First-principles data

Formula & Symmetry & Case & observed & Functional & Formation energy [eV/atom] \\
\hline
orthorhombic Co1 P1 Sc1 & Pnma & - & - & r2SCAN & -1.1 \\
Cs2Na4WO6 & P-3m1 & - & - & r2SCAN & -1.9 \\
HfZrS & P-3m1 & - & - & r2SCAN & -1.1 \\
monoclinic B3 Li1 S6 Sr1 & Cc & - & - & r2SCAN & -1.0 \\
orthorhombic F2 Zn1 & Pnma & nonmagnetic calculation & F2 Zn1 (tetragonal, P42/mnm): formation enthalpy = -764 kJ/mol & r2SCAN & -2.5 \\
layered hexagonal AlN & - & - & AlN (P63mc): formation enthalpy = -1.648 eV/atom (298.15 K) & HSE06 & -1.4 \\
rhombohedral Cs1 I3 Si1 & R3m & - & - & r2SCAN+rVV10 & -0.8 \\
orthorhombic N1 V2 & Pnnm & - & N1 V2 (P-31m): formation enthalpy = -264.5 kJ/mol (298 K) & r2SCAN & -1.1 \\
tetragonal Fe2 Mg1 P2 & I4/mmm & - & - & r2SCAN & -0.4 \\
triclinic B2 Bi1 La1 O6 & P1 & - & - & r2SCAN & -2.6 \\
trigonal As1 Br1 Sn1 & P3m1 & - & - & r2SCAN+rVV10 & -0.2 \\
trigonal Cl6 Pd1 Rb2 & P$\bar{3}$m1 & - & - & r2SCAN+rVV10 & -1.5 \\
tetragonal La1 P1 S4 & I4$_1$/acd & - & - & r2SCAN+rVV10 & -1.3 \\
monoclinic F4 Mo1 N1 Na1 & Cc & - & - & r2SCAN & -2.4 \\
KNbO2(OH)2 & Ama2 & - & - & r2SCAN & -2.1 \\
tetragonal As2 La1 Ru2 & I4/mmm & - & - & r2SCAN+rVV10 & -0.9 \\
monoclinic Ca5 I12 Na2 & C2/m & - & - & r2SCAN & -1.8 \\
LuNiGa4 & Cmcm & - & - & PBEsol & -0.5 \\
monoclinic Hg1 Pd2 Pt1 S4 & P2$_1$/c & - & - & r2SCAN & -0.4 \\
tetragonal B2 Co2 La1 & I4/mmm & - & - & r2SCAN & -0.4 \\
monoclinic O8 Ta1 Th2 Y1 & P2/c & - & - & HSE06 & -3.7 \\
rhombohedral Cl3 Rb1 Sr1 & R$\bar{3}$ & - & - & r2SCAN+rVV10 & -2.6 \\
SrNd3ON3 & P4/mmm & - & - & r2SCAN & -1.9 \\
monoclinic Cd2 O6 Te1 Zn1 & P2$_1$/c & - & - & r2SCAN+rVV10 & -1.4 \\
cubic Co1 F6 K2 Li1 & Fm$\bar{3}$m & - & - & r2SCAN+rVV10 & -2.9 \\
monoclinic Cl7 Nb1 Sn1 & Cm & - & - & r2SCAN+rVV10 & -1.4 \\
orthorhombic As1 Na1 Te2 & Ccc2 & - & - & r2SCAN+rVV10 & -0.4 \\
hexagonal As3 Ba2 Cu3 Na1 & P$\bar{6}$2m & - & - & r2SCAN & -0.7 \\
hexagonal ordered Hg$_{0.25}$Zn$_{0.75}$ & P$\bar{6}$m2 & - & - & r2SCAN & 0.2 \\
rhombohedral Lu3 Pb2 Po2 Sc1 & R3m & - & - & r2SCAN & -0.8 \\
L21 LaCu$_2$In & - & - & - & r2SCAN & -0.3 \\
tetragonal Mg1 N2 Sn1 & P$\bar{4}$m2 & - & - & HSE06 & -0.3 \\